First-principles data

formula  symmetry  theory  formation energy per atom [eV/atom]  experiment
KScO2  R-3m  r²SCAN+rVV10  -3.10  -
ZrNiP  Pnma  r2SCAN  -1.19  -
CaTa2O6  Pnma  r2SCAN  -3.29  -
Mg3ZrN2  #164  r2SCAN  -1.02  -
KLiBaH4  #107  rev-vdW-DF2  -0.47  -
Rb2ZnF6  Fm-3m  r2SCAN  -2.26  -
Au2(SO4)3  #112  r²SCAN+rVV10  -0.91  -
LaB2C4  Cmmm  PBE  -0.26  -
MgMo2Si4  #139  r2SCAN  -0.23  -
K2NbVO6  C2/m  PBEsol  -2.45  -
La2GeI2  #166  r²SCAN+D4  -1.51  -
Mg3Pd3GeSb2  #44  PBEsol  -0.56  -
Ti3NiH4  #123  r2SCAN  -0.47  -
wurtzite CuCl  P63mc  r2SCAN  -0.55  CuCl (zincblende, F-43m): formation enthalpy = -134.7 kJ/mol, or -0.698 eV/atom (298 K)
NaSbO2  P21  r2SCAN  -1.59  -
ZrI2  #160  vdW-DF3-opt2  -0.92  ZrI2 (phase not stated): formation enthalpy = -259 kJ/mol (298 K)